DFT results

bare CoSi2(111), ending in a Si-Co-Si trilayer, Br atom (bonded to Si and Co of the surface) of reacted HBr (split into Br (on Co and Si) and H (on Co)), coverage 0.91 per nm² / PBEsol ΔSCF on r2SCAN+rVV10 geometries (remark: its lab check passed, but had no case like this; other products may be lower) / Br 3d5/2 binding energy (referenced to the Fermi level, calibrated to one measured line) 69.05 eV
clean (0001) surface of ruthenium, Br atom (bonded to 3 Ru of the surface; one of 2 alike) of reacted Br2 (split into 2 × Br (on Ru)), surface coverage 0.99 nm⁻² / PBEsol ΔSCF on r2SCAN+rVV10 geometries (remark: other products may be lower) / Br 3d5/2 binding energy (referenced to the Fermi level, calibrated to one measured line) 69.39 eV
clean (111) surface of copper, Br atom (in Br3Si; bonded to Si, and to Cu of the surface; one of 2 alike) of reacted SiBr4 (split into Br3Si (on Cu) and Br (on Cu)), surface coverage 1.14 nm⁻² / RPBE ΔSCF on r2SCAN+rVV10 geometries (remark: its lab check passed, but had no case like this; other products may be lower) / Br 3d5/2 binding energy (referenced to the Fermi level, calibrated to one measured line) 69.08 eV
clean (0001) surface of cobalt, Br atom (bonded to 3 Co of the surface) of reacted HBr (split into Br (on Co) and H (on Co)), surface coverage 1.19 nm⁻² / RPBE ΔSCF on r2SCAN+rVV10 geometries (remark: other products may be lower) / Br 3d5/2 binding energy (referenced to the Fermi level, calibrated to one measured line) 69.12 eV
HfO2/SiO2 on Si(001), added Br atom (bonded to 1 Si at 2.24 Å; 0.4 Å into the amorphous SiO2 from the Si/SiO2 interface at the channel's upper face) at a Si dangling bond (backed by two Si and one O) with added Br (charge 0; 0.2 Å into the Si from the Si/SiO2 interface at the channel's upper face) in a stack / r2SCAN ΔSCF on HSE06 geometries (remark: atoms' shifts narrowly missed their lab check; one small model of the interface) / Br 3d5/2 peak position in binding energy (zero at the Si VBM, one-point experimental calibration) 68.88 eV
clean (111) surface of iridium, Br atom (bonded to 3 Ir of the surface; one of 2 alike) of reacted Br2 (split into 2 × Br (on Ir)), surface coverage 0.98 nm⁻² / r2SCAN ΔSCF on r2SCAN+rVV10 geometries (remark: other products may be lower) / Br 3d5/2 binding energy (referenced to the Fermi level, calibrated to one measured line) 69.24 eV
2×1-reconstructed Si(100) slab with both atoms of every dimer singly H-terminated, Br atom (in Br3Hf; bonded to Hf; one of 3 alike) of the adsorbed product of the step Si-H* + HfBr4 → Si-HfBr3* + HBr, surface coverage 0.85 nm⁻² / HSE06 ΔSCF on r2SCAN+rVV10 geometries (remark: its lab check passed, but had no case like this; the product may have lower forms) / Br 3d5/2 core ionization energy (relative to the vacuum level of the surface with no adsorbate, calibrated using one experimental peak) 74.69 eV
gaseous titanium tetrabromide (TiBr4), Br atom (bonded to Ti; one of 4 alike), gas phase, single molecule / RPBE ΔSCF on r2SCAN+rVV10 geometries / vacuum-referenced Br 3d5/2 core-level binding energy calibrated against one experimental peak 75.95 eV / ΔBE(Br 3d5/2) vs. Br bonded to H in HBr(g) -1.41 eV
p(2×1)-O/Mo(110) (0.5 ML, threefold hollow), Br atom (bonded to 3 Mo of the surface) of reacted HBr (split into Br (on Mo) and H (on Mo)), surface coverage 0.89 nm⁻² / PBEsol ΔSCF on r2SCAN+rVV10 geometries (remark: other products may be lower) / Br 3d5/2 binding energy (referenced to the Fermi level, calibrated to one measured line) 69.24 eV
gaseous bromine trifluoride (BrF3), Br atom (bonded to 3 F), gas phase, single molecule / PBEsol ΔSCF on r2SCAN+rVV10 geometries / vacuum-referenced Br 3d5/2 core-level binding energy calibrated against one experimental peak 81.82 eV / ΔBE(Br 3d5/2) vs. Br bonded to H in HBr(g) 4.46 eV
bare Ge(100), with buckled dimers (p(2×2)), Br atom (bonded to Ge of the surface) of reacted HBr (split into Br (on Ge) and H (on Ge)), coverage 0.78 per nm² / HSE06 ΔSCF on r2SCAN+rVV10 geometries (remark: its lab check passed, but had no case like this; other products may be lower) / Br 3d5/2 core ionization energy (relative to the vacuum level of the surface with no adsorbate, calibrated using one experimental peak) 73.38 eV